Computed values

reaction Ni(iPr-amd)2* → Ni(iPr-amd)* + iPr-amd* on Ni/Si-terminated NiSi(111) precovered with 2.6 Si per nm², 1.54 nm² cell, iPr-amd: N,N'-diisopropylacetamidinate by harmonic transition-state theory on r2SCAN+rVV10//rev-vdW-DF2 (remark: the same calculation in rev-vdW-DF2 missed its lab check on clean surfaces' barriers; the path may rise further; only an estimate, as no saddle converged; may be too fast, as any rise to the separated fragments isn't counted) => log10 γ at 300 °C, γ = reaction probability per gas-surface collision 0.0
Co(CH2CHCH2)(CO)3* → Co(CH2CHCH2)(CO)2* + CO* step on Si-terminated CoSi2(111) already holding 5.4 CH3* per nm², surface cell area 1.49 nm² by harmonic transition-state theory on RPBE//rev-vdW-DF2 (remark: the surface itself rearranges; any barrier to entering the layer is left out; only an estimate, as no saddle converged; may be too fast, as any rise to the separated fragments isn't counted) => log10 of the unblocked reaction probability per gas-surface encounter at 300 °C (no blocking by the layer) -21.1
the reaction Rh(EtCp)(chd)* → Rh(chd)* + (EtCp)* on Rh(111) precovered with 1.3 (EtCp) per nm², 1.57 nm² cell, chd: 1,3-cyclohexadiene by harmonic transition-state theory on optB88-vdW//rev-vdW-DF2 (remark: the same calculation in rev-vdW-DF2 missed its lab check on clean surfaces' barriers; the path may rise further; any barrier to entering the layer is left out; only an estimate, as no saddle converged; may be too fast, as any rise to the separated fragments isn't counted) => log10 of the unblocked reaction probability per gas-surface encounter at 300 °C (no blocking by the layer) 0.0
the reaction HCHO* → HCO* + H* on Ir(111) precovered with 2.9 CH2CHCH2 per nm², 1.03 nm² cell by harmonic transition-state theory on optB88-vdW//rev-vdW-DF2 (remark: the same calculation in rev-vdW-DF2 missed its lab check on clean surfaces' barriers; any barrier to entering the layer is left out; the saddle is mainly another motion than the bond's breaking) => log10 of the unblocked reaction probability per gas-surface encounter at 300 °C (no blocking by the layer) 0.0
reaction IrCl(CO)3* → Ir(CO)3* + Cl* on Si-terminated IrSi(011) (axes b < a < c) precovered with 7.6 Si per nm², surface cell area 1.57 nm² by harmonic transition-state theory on rev-vdW-DF2 (remark: this method missed its lab check on clean surfaces' barriers; no saddle, as the path falls straight to the products; may be too fast, as any rise to the separated fragments isn't counted) => log10 γ at 300 °C, γ = reaction probability per gas-surface collision 0.0
reaction Sc(Me-amd)Cp2* → Sc(CH3NC(CH3)NCH2)Cp2* + H* on Al/Sc-terminated Al3Sc(111) precovered with 2.5 CH3CH(CH2)CH3 per nm², 2.03 nm² cell, Me-amd: N,N'-dimethylacetamidinate by harmonic transition-state theory on RPBE//rev-vdW-DF2 (remark: any barrier to entering the layer is left out; may be too fast, as any rise to the separated fragments isn't counted) => log10 of the unblocked reaction probability per gas-surface encounter at 300 °C (no blocking by the layer) -24.9
loss of one I atom from adsorbed MoO2I2 to the Mo(110) surface, leaving MoO2I* and I*, at an aluminum precoverage of 14.3 atoms per nm², surface cell area 1.12 nm² by harmonic transition-state theory on RPBE//rev-vdW-DF2 (remark: may be too fast, as any rise to the separated fragments isn't counted) => log10 γ at 300 °C, γ = reaction probability per gas-surface collision 0.0
CH3CH2I* → C2H5* + I* on Ru(0001) precovered with 2.0 CH2CHCHCH2/nm², surface cell area 1.02 nm² by harmonic transition-state theory on optB88-vdW//rev-vdW-DF2 (remark: the same calculation in rev-vdW-DF2 missed its lab check on clean surfaces' barriers; the barrier may be too low, as DFT didn't follow the whole path; any barrier to entering the layer is left out) => log10 of the unblocked reaction probability per gas-surface encounter at 300 °C (no blocking by the layer) 0.0
SiCl3–H bond-breaking step SiHCl3* → SiCl3* + H* on Si-terminated Mo3Si(110) with 3.0 CO nm⁻² preadsorbed, surface cell area 1.35 nm² by harmonic transition-state theory on r2SCAN+rVV10//rev-vdW-DF2 (remark: the same calculation in rev-vdW-DF2 missed its lab check on clean surfaces' barriers; any barrier to entering the layer is left out; may be too fast, as any rise to the separated fragments isn't counted) => log10 of the unblocked reaction probability per gas-surface encounter at 300 °C (no blocking by the layer) -0.2
NbF4–F bond-breaking step NbF5* → NbF4* + F* on Si-terminated NbSi2(10-12) with 3.3 N(CH3)2 nm⁻² preadsorbed, surface cell area 1.53 nm² by harmonic transition-state theory on rev-vdW-DF2 (remark: this method missed its lab check on clean surfaces' barriers; the surface itself rearranges; the search may have missed a lower arrangement of the layer; may be too fast, as any rise to the separated fragments isn't counted) => log10 of the unblocked reaction probability per gas-surface encounter at 300 °C (no blocking by the layer) 0.0
the reaction Mo(C6H6)2* → Mo(C6H6)* + C6H6* on Si-terminated tetragonal MoSi2(112) precovered with 6.1 Cl per nm², 1.65 nm² cell by harmonic transition-state theory on RPBE//rev-vdW-DF2 (remark: the barrier may be too high, as the path starts above the reactants' lowest state; the surface itself rearranges; the layer rearranges into a higher form than its reference, and a lower one may exist; the search may have missed a lower arrangement of the layer; may include a further rebuilding of the surface; only an estimate, as no saddle converged; may be too fast, as any rise to the separated fragments isn't counted) => log10 of the unblocked reaction probability per gas-surface encounter at 300 °C (no blocking by the layer) -35.1
reaction SiH3CH3* → SiH2CH3* + H* on Si-terminated MnP-type RhSi(011) (axes b < a < c) precovered with 4.4 PF3 per nm², surface cell area 1.58 nm² by harmonic transition-state theory on rev-vdW-DF2 (remark: this method missed its lab check on clean surfaces' barriers; any barrier to entering the layer is left out) => log10 of the unblocked reaction probability per gas-surface encounter at 300 °C (no blocking by the layer) -2.8
SiCl3–H bond-breaking step SiHCl3* → SiCl3* + H* on Si-terminated t-WSi2(112) with 9.6 CO nm⁻² preadsorbed, surface cell area 1.24 nm² by harmonic transition-state theory on RPBE//rev-vdW-DF2 (remark: the layer has a lower arrangement that the search missed; the barrier may be far too high, as the path may not begin at the reactant's lowest pose; the saddle has no imaginary mode on a rigid slab; a structure isn't fully relaxed; the surface itself rearranges; counts from the reactant's rearranged layer; the top may be too high, as its layer is in a higher form than the reactant's; the search may have missed a lower arrangement of the layer; may include a further rebuilding of the surface; the layer is metastable; the saddle is mainly another motion than the bond's breaking; may be too fast, as any rise to the separated fragments isn't counted) => log10 of the unblocked reaction probability per gas-surface encounter at 300 °C (no blocking by the layer) -22.2
reaction SiH2I2* → SiH2I* + I* on Si-terminated TaSi2(10-12) precovered with 6.5 I per nm², surface cell area 1.53 nm² by harmonic transition-state theory on rev-vdW-DF2 (remark: this method missed its lab check on clean surfaces' barriers; the barrier may be far too high, as the path may not begin at the reactant's lowest pose; the layer rearranges into a higher form than its reference, and a lower one may exist; the search may have missed a lower arrangement of the layer; any barrier to entering the layer is left out) => log10 of the unblocked reaction probability per gas-surface encounter at 300 °C (no blocking by the layer) -20.6
the reaction SiH3N(CH3)2* → SiH2N(CH3)2* + H* on Co/Si-terminated CoSi(100) precovered with 3.4 N(CH3)2 per nm², 1.17 nm² cell by harmonic transition-state theory on r2SCAN+rVV10//rev-vdW-DF2 (remark: the same calculation in rev-vdW-DF2 missed its lab check on clean surfaces' barriers; the layer rearranges into a higher form than its reference, and a lower one may exist; the slab's lower magnetic state isn't used; may be too fast, as any rise to the separated fragments isn't counted) => log10 of the unblocked reaction probability per gas-surface encounter at 300 °C (no blocking by the layer) 0.0
reaction Al(CH3)2Cl* → Al(CH3)2* + Cl* on Al-terminated Al3Ta(110) precovered with 8.6 Cl per nm², surface cell area 1.4 nm² by harmonic transition-state theory on r2SCAN+rVV10//rev-vdW-DF2 (remark: the same calculation in rev-vdW-DF2 missed its lab check on clean surfaces' barriers; the layer has a lower arrangement that the search missed; the surface itself rearranges; the layer rearranges into a higher form than its reference, and a lower one may exist; may include a further rebuilding of the surface; may be too fast, as any rise to the separated fragments isn't counted) => log10 of the unblocked reaction probability per gas-surface encounter at 300 °C (no blocking by the layer) -21.3
SiH2Cl–Cl bond-breaking step SiH2Cl2* → SiH2Cl* + Cl* on Si-terminated NiSi2(111) with 7.8 CO nm⁻² preadsorbed, surface cell area 1.15 nm² by harmonic transition-state theory on r2SCAN+rVV10//rev-vdW-DF2 (remark: the same calculation in rev-vdW-DF2 missed its lab check on clean surfaces' barriers; the layer has a lower arrangement that the search missed; counts from the reactant's rearranged layer; the top may be too high, as its layer is in a higher form than the reactant's; the layer is metastable) => log10 of the unblocked reaction probability per gas-surface encounter at 300 °C (no blocking by the layer) -5.1
elementary step Cu(dmap)2* → Cu(CH3N(CH3)CH2C(CH3)O)(dmap)* + H* over Al-terminated θ-phase CuAl2(001) carrying 5.5 C2H5 nm⁻², 1.83 nm² cell, dmap: 1-dimethylamino-2-propoxide by harmonic transition-state theory on r2SCAN+rVV10//rev-vdW-DF2 (remark: the same calculation in rev-vdW-DF2 missed its lab check on clean surfaces' barriers; the surface itself rearranges; the layer rearranges into a higher form than its reference, and a lower one may exist; may be too fast, as any rise to the separated fragments isn't counted) => log10 of the unblocked reaction probability per gas-surface encounter at 300 °C (no blocking by the layer) -13.1
reaction SiHCl3* → SiCl3* + H* on Si-terminated PtSi(011) (axes b < a < c) precovered with 3.8 CH2CHCH2 per nm², surface cell area 1.58 nm² by harmonic transition-state theory on RPBE//rev-vdW-DF2 (remark: the barrier may be too high, as the path starts above the reactants' lowest state; may be too fast, as any rise to the separated fragments isn't counted) => log10 of the unblocked reaction probability per gas-surface encounter at 300 °C (no blocking by the layer) -18.0
the reaction Ti(CH3)2Cp2* → Ti(CH3)2(Cp)* + (Cp)* on Si-terminated C54-TiSi2(111) precovered with 8.8 Cl per nm², 1.82 nm² cell by harmonic transition-state theory on rev-vdW-DF2 (remark: this method missed its lab check on clean surfaces' barriers; the barrier may be far too high, as the path may not begin at the reactant's lowest pose; the surface itself rearranges; counts from the reactant's rearranged layer; the top may be too high, as its layer is in a higher form than the reactant's; may include a further rebuilding of the surface; a lower path may have been missed; only an estimate, as no saddle converged; may be too fast, as any rise to the separated fragments isn't counted) => log10 of the unblocked reaction probability per gas-surface encounter at 300 °C (no blocking by the layer) -15.9
the reaction SiH3N(CH3)2* → SiH2N(CH3)2* + H* on Ru/Si-terminated CsCl-type RuSi(110) precovered with 4.1 N(CH3)2 per nm², 0.97 nm² cell by harmonic transition-state theory on optB88-vdW//rev-vdW-DF2 (remark: the same calculation in rev-vdW-DF2 missed its lab check on clean surfaces' barriers; the surface itself rearranges; the layer rearranges into a higher form than its reference, and a lower one may exist; an earlier saddle may be higher; may be too fast, as any rise to the separated fragments isn't counted) => log10 of the unblocked reaction probability per gas-surface encounter at 300 °C (no blocking by the layer) 0.0